Calculated properties

According to HSE06, Zr2Ta2SiGe in Imma (+2% biaxial strain in the (001) plane) has a V/N of 18.8 Å³/atom.
According to r²SCAN, InGa3Al2As6 in Pmm2 has a lowest Γ-point phonon frequency excluding acoustic modes (imaginary reported as negative) of 52.32 cm^-1, a κ_l,avg (300 K) of 21.54 W/m-K and an average κ_L at 300 K (isotopically pure) of 21.75 W/m-K.
According to r²SCAN, Na3PSe4 (sodium tetraselenophosphate) in Pmn2_1 (with the lattice vectors of Ag3PSe4) has a lowest Γ-point phonon frequency excluding acoustic modes (imaginary reported as negative) of 27.19 cm^-1.
At the HSE06 level, ScInGaAl in Pmmm shows a V/N of 19.0 Å³/atom.